At the N12-SX level, a 2D form of triclinic AgBSe₂ (space group P1̄, #2) (number of layers: 1) shows a calculated band gap of 2.42 eV.
According to HSEsol, monoclinic Sr₃Pt₄Ge₂ (space group C2/m, #12) has a calculated band gap of 0.00 eV.
According to hybrid DFT (HSE06), the (010) surface of Ti2Pt3 (space group Cmcm) (4.7 Å film) has a calculated band gap of 0.00 eV.
According to SCAN, the (112̄0) facet of trigonal InAl₃As₂Sb₂ (space group P3m1, #156) (thickness t = 10.6 Å) has a calculated band gap of 1.06 eV.
At the DFT (PBEsol) level, orthorhombic PtZnAg₇ (space group Imm2, #44) shows a calculated band gap of 0.00 eV.
According to DFT (PBEsol), La2RuFeSi4 (space group Amm2) has a calculated band gap of 0.00 eV.
According to HSE06+D3(BJ), a sheet of WMo2S6 (space group Cm) (4 layers) has a calculated band gap of 1.39 eV.
According to rSCAN, orthorhombic In₆Ga₄As₃P₃Sb₄ (space group C222, #21) (remark: doubtful: the gap is so narrow that the bands may be crossed or inverted) has a calculated band gap of 0.10 eV.